DFT results

Crystal; Symmetry; Method; Calculated offset of the absorption onset above the band gap [eV]; Direct optical absorption onset E_onset at 10 μm⁻¹ [eV]; α_dir(589 nm) [per μm]; Ideal solar conversion efficiency of a 0.5 micron thick PV cell without phonon-assisted absorption [%]
NaPuMo2O8; I-4; r²SCAN shifted to the HSE06 gap; 0.09; 2.96; 0.00; 11.9